Computed values

Task: estimate the DFT-LDA result for Ti-site-substituted CaTiO3 in the perovskite structure (6 Zr per 8 f.u.) (one quasi-random cell, stress-free) (remark: not checked against measurements).
Answer: formation energy relative to 0.25 perovskite CaTiO3 + 0.75 perovskite CaZrO3 60.9 meV per formula unit